DFT results

According to HISS, Cu4Zn2SiGeS8 (Pm, monoclinic) has a calculated smallest direct gap of 2.798 eV and a hole mass (harmonic mean over directions) of 0.674 m_e. At the PET-OMAD-S (machine-learned potential) level, InAl4P3Sb2 (R3m, rhombohedral) shows an elastic constant C44 of 25.89 GPa, a Poisson's ratio (Hill average) of 0.303, a Vickers hardness (empirical estimate) of 4.373 GPa, a longitudinal speed of sound in a polycrystal of 5.214 km/s, a transverse speed of sound in a polycrystal of 2.772 km/s and an elastic Debye temperature of 316.9 K. At the r²SCAN-L level, Mg2Cd4S3Se3 (P3m1, trigonal) (at 1.5 GPa) shows a volume of 25.5 Å³ per atom. At the vdW-DF3-opt2 level, ordered Ta0.5Nb1.5Se (P4mm, tetragonal) shows a density of states within about 0.2 eV of the Fermi level of 0.624 states/eV per atom. At the r²SCAN+D3(BJ) level, Li2SnI6 (R-3) shows a volume of 34.3 Å³ per atom. According to DFT (r2SCAN), Zr4PbGe (zirconium lead germanide) (Imma, orthorhombic) has a lowest optical phonon at the zone centre (negative if imaginary) of 56.04 cm⁻¹. At the hybrid DFT (HSE06) level, intermetallic Rh3Cu6In2Sn (C2/m, monoclinic) shows a density of states within about 0.4 eV of the Fermi level of 0.246 states/eV per atom and an energy of mixing from RhCu2In and RhCu2Sn in the P4/mmm structure of -9.070 meV/atom. At the SevenNet-0 (machine-learned potential) level, Cs2AuI (cesium gold iodide) (R-3m, rhombohedral) shows an elastic constant C44 of 5.22 GPa, a Poisson's ratio (Hill average) of 0.378, a longitudinal speed of sound in a polycrystal of 1.545 km/s, a transverse speed of sound in a polycrystal of 0.683 km/s and an elastic Debye temperature of 60.14 K. According to DFT (PBEsol), Ta3MoO6 (R3) has a formation energy of -2.08 eV per atom. According to PBEsol+U, LaLuCu2O2Te2 (P4mm) (on the lattice of LaLuCu2O2Se2) (remark: without LO-TO splitting) has a highest zone-center phonon of 499 cm⁻¹. According to DFT (r2SCAN), intermetallic MgLaAg2Al (I-4m2, tetragonal) has a bulk modulus of 68 GPa. According to PET-MAD-S 1.6 (machine-learned potential), Cs2Ag2ZnHgSe4 (C222, orthorhombic) has a volume of 28.4 Å³ per atom. At the PET-MAD-S 1.6 (machine-learned potential) level, Sc2InN3 (scandium indium nitride) (Immm, orthorhombic) (+0.8% biaxial strain in the (010) plane) shows a volume of 11.9 Å³ per atom. According to DFT (r2SCAN), Au2InGaSe4 (I-4) has a formation energy of -0.38 eV per atom. According to hybrid DFT (HSE06), intermetallic TaNbNi (Fmmm, orthorhombic) has a density of states within about 0.2 eV of the Fermi level of 0.813 states/eV per atom. According to DFT (PBEsol), KSnH (potassium tin hydride) (Ama2, orthorhombic) (-3% biaxial strain in the (001) plane) has a volume of 25.9 Å³ per atom. According to HISS, D019 Fe3Ga (P6_3/mmc, hexagonal) (+1.6% uniaxial strain along [0001]) (remark: doubtful) has a lowest optical phonon at the zone centre (negative if imaginary) of -476.3 cm⁻¹. At the DFT (PBEsol) level, Li10N3Br (P-6m2) (-1% biaxial strain in the (0001) plane) shows a volume of 12.5 Å³ per atom. According to DFT (PBEsol), TiNb2AlC2 (P3m1) has a density of states within about 0.4 eV of the Fermi level of 0.341 states/eV per atom, a shear modulus (Hill average) of 136.7 GPa, a Young's modulus (Hill average) of 333.0 GPa, an elastic constant C11 of 377.6 GPa, an elastic constant C12 of 96.27 GPa and an elastic constant C13 of 124.5 GPa. At the DFT (r2SCAN) level, AuCu6Si (P-6m2) shows a formation energy of -0.03 eV per atom. According to DFT (PBEsol), Ru2GeO (R3m) has a density of states within about 0.2 eV of the Fermi level of 0.766 states/eV per atom and a mean Fermi velocity of 2.756 10⁵ m/s. According to AM05, Ba2P2O7 (C2/m) has a formation energy of -2.74 eV per atom. According to MS0, intermetallic Mg3Cd3Pt4Au2 (I4/mmm, tetragonal) (remark: doubtful) has an energy of mixing from Mg3Pt2Au and Cd3Pt2Au in the P4/mmm structure of -15.77 meV/atom. According to DFT (r2SCAN), PbTa2O6 (lead tantalum oxide) (P4/mmm, tetragonal) (+0.75% uniaxial strain along [001]) (remark: without LO-TO splitting) has a highest zone-center phonon of 866 cm⁻¹.